According to r²SCAN+D4, Sb2TeS2 in Pnma, No. 62 has a magnetic moment of 0.00 μB per atom.
At the r²SCAN level, rhombohedral Zn17Dy2 shows a formation energy of -0.29 eV per atom.
At the Boltzmann equation in PET-MAD, on a structure that the potential relaxed and DFT didn't level, CaTiPt2Sb2 in I-42d (temperature: 300) shows a share of the lattice thermal conductivity that is tunnelling between modes at 300 K by the Boltzmann equation in a learned potential of 3.00 %, a share of the heat-carrying phonons' scattering that is by four-phonon collisions at 300 K by the Boltzmann equation in a learned potential of 4.0 %, a free path beyond which half of the heat is carried at 300 K by the Boltzmann equation in a learned potential of 62.3 nm, a lattice thermal conductivity along a at 300 K by the Boltzmann equation in a learned potential of 3.23 W/(m K), a lattice thermal conductivity along b at 300 K by the Boltzmann equation in a learned potential of 3.23 W/(m K) and a lattice thermal conductivity along c at 300 K by the Boltzmann equation in a learned potential of 3.24 W/(m K).
At the HSE06 level, Na4Li2Lu4O9 in P21/m shows a formation energy of -2.65 eV per atom.
According to PBEsol, Cd3Au4Ta3 in P4/mmm, No. 123 has a formation energy of -0.15 eV per atom.
According to r²SCAN, TcMo9Ti2 in P-3m1, No. 164 has a formation energy of -0.15 eV per atom.
At the r²SCAN level, ScSbO4 in I-4m2 shows a mean linear thermal expansion at 300 K in the full quasi-harmonic approximation by r2SCAN of 2.7 10⁻⁶/K, a share of the positive part of the expansion at 300 K that modes with a negative Grüneisen parameter cancel, by r2SCAN of 31 % and a ratio of the lattice thermal conductivity to the linear expansion at 300 K in r2SCAN of 8.77 MW/m.
According to Meep, on r²SCAN+rVV10 with the gap of HSE06, SnGe4Se5 in Pnma has a wire-grid extinction ratio at 365 nm of 42.0 dB and a wire-grid transmittance at 365 nm of 59 %.
According to r²SCAN, SnPt3O8 in P2/m, No. 10 has a volume of 11.9 Å³ per atom.
At the HSE06 level, Be2GeSiN4 in Pmc21 shows a magnetic moment of 0.00 μB per atom.
At the r²SCAN+rVV10 level, Bi4Te3S3 in R3m shows a formation energy of -0.35 eV per atom.
At the r²SCAN+rVV10 level, a nitryl fluoride(111) slab in Cc, No. 9 shows a surface energy of 0.13 J/m².
According to SCAN, Ir3TaH in Pm-3m, No. 221 has a density of 20.89 g/cm³ and a states at Fermi level of 0.37 per eV per atom.
At the r²SCAN level, ordered Ga0.25Al0.75As in P3m1, No. 156 shows a density of 4.09 g/cm³, an energy above competing phases of 9 meV/atom and a cohesive energy of 3.71 eV/atom.
At the HSE06 with independent particles, at long wavelengths level, Pt2LaLiO6 in Pmn2_1, No. 31 (wavelength: 193) shows a long-wave refractive index by independent particles on HSE06's bands of 2.64 and a long-wave birefringence by independent particles on HSE06's bands of 0.058.
At the r²SCAN+rVV10 level, RbTi3Bi5 in P6/mmm shows a bulk modulus of 34 GPa.